[PBEsol] amorphous SiO2 with 4.1 OH per nm², band of the symmetric C-H stretch of CH3 bonded to C (mixed with the symmetric C-H stretch of CH2 bonded to C and O; one mode per cell) at the reacting site after the step O-H* + SiMe3(OEt) → O-SiMe2(OEt)* + CH4, 1.5 nm² cell (remark: not checked against measurements; one small patch, and a learned potential made the glass; the product may have lower forms; rough, from few k-points): per-cell infrared absorption intensity summed over x and y in the surface plane = 4.9 km/mol